monoclinic Au2ZnAgPd4In4 (Cm) was studied in AM05 (remark: doubtful: it includes the strain energy of another functional's geometry), where its enthalpy of formation equals -0.31 eV/atom.
monoclinic MnFe5Ni6 (C2/m) was studied in GGA-PBEsol, where its enthalpy of formation equals -0.03 eV/atom.
Within PET-MAD-S 1.6 (machine-learned potential), tetragonal Ca4ZrPd5 (P4/mmm) is found to have an enthalpy of formation of -0.69 eV/atom.
orthorhombic Pb5S2Se3 (Immm) was studied in GGA-PBEsol, where its enthalpy of formation equals -0.54 eV/atom.
tetragonal RhNi4Cu15 (P4/mmm) was studied in BLYP (remark: doubtful: it includes the strain energy of another functional's geometry), where its enthalpy of formation equals 0.07 eV/atom.
Within SOGGA11, triclinic Tl5In3Zr2Te8 (P1) (remark: doubtful: it includes the strain energy of another functional's geometry) is found to have an enthalpy of formation of -0.55 eV/atom.
tetragonal HfCu2 (I4/mmm) was studied in r2SCAN meta-GGA, where its enthalpy of formation equals -0.12 eV/atom.
tetragonal RuRh2 (I4/mmm) was studied in MS-PBEl (remark: doubtful: it includes the strain energy of another functional's geometry), where its enthalpy of formation equals 0.00 eV/atom.
orthorhombic TaV4Ni (Cmmm) was studied in PET-OMat-S (machine-learned potential), where its enthalpy of formation equals -0.05 eV/atom.
A two-dimensional crystal of orthorhombic CrGaSe3 (Cmc2_1) (1-layer slab) was studied in DFT-LDA (remark: doubtful: it includes the strain energy of another functional's geometry), where its enthalpy of formation equals -0.47 eV/atom.
La8Si7Ge (Cm) was studied in vdW-DF-C09 (remark: doubtful: it includes the strain energy of another functional's geometry), where its enthalpy of formation equals -0.77 eV/atom.
Within HSE06 hybrid DFT, BaSrAg2Zn2 (P-3m1) (remark: doubtful: it includes the strain energy of another functional's geometry) is found to have an enthalpy of formation of -0.23 eV/atom.
orthorhombic Co6Cu2AgAl6 (Fmmm) was studied in GGA-PBEsol, where its enthalpy of formation equals -0.24 eV/atom.
TiGe2 (P6222) was studied in GAM (remark: doubtful: it includes the strain energy of another functional's geometry), where its enthalpy of formation equals -0.51 eV/atom.
Cu3AgSb4S8 (Pm) was studied in PET-MAD-S 1.6 (machine-learned potential), where its enthalpy of formation equals -0.32 eV/atom.
CaTlSbCl6 (P312) was studied in GGA-PBEsol, where its enthalpy of formation equals -1.45 eV/atom.
hexagonal SrCaNiSi3 (P-62m) was studied in r2SCAN meta-GGA, where its enthalpy of formation equals -0.54 eV/atom.
Within DFT-LDA, orthorhombic WMoGe2Si2 (Amm2) (remark: doubtful: it includes the strain energy of another functional's geometry) is found to have an enthalpy of formation of -0.29 eV/atom.
Sr2Si2S5O (I4/mmm) was studied in WC (remark: doubtful: it includes the strain energy of another functional's geometry), where its enthalpy of formation equals -1.34 eV/atom.
Within r2SCAN-L, monoclinic TiHf2PtSe8 (P2/m) (remark: doubtful: it includes the strain energy of another functional's geometry) is found to have an enthalpy of formation of -1.11 eV/atom.
Within rMS-RPBEl, cubic MgPdAuZn (F-43m) (remark: doubtful: it includes the strain energy of another functional's geometry) is found to have an enthalpy of formation of -0.55 eV/atom.
tetragonal ZrPt4Hg4 (I4/mmm) was studied in WC (remark: doubtful: it includes the strain energy of another functional's geometry), where its enthalpy of formation equals -0.23 eV/atom.
Within MS2, rhombohedral Pb4S7O (R3) (remark: doubtful: it includes the strain energy of another functional's geometry) is found to have an enthalpy of formation of -0.26 eV/atom.
Within PET-OMat-S (machine-learned potential), monoclinic Y3RhNi (P2_1/m) is found to have an enthalpy of formation of -0.53 eV/atom.